Simulation summary

r2SCAN+rVV10 shifted to the HSE06 gap gives UCl3·6H2O (P2/c) a refractive index at 589 nm (along c) of 1.62, a refractive index at 589 nm (perpendicular to the bc plane) of 1.65 and a refractive index at 589 nm (along b) of 1.65. r2SCAN shifted to the HSE06 gap predicts that delafossite AgScO2 has a refractive index at 589 nm (across c) of 2.36 and a refractive index at 589 nm (along c) of 2.23.